Within PBEsol, Ni$_{6}$PdGe$_{4}$ [P3m1] is found to have a cell volume per atom of 12.7 Å³ per atom.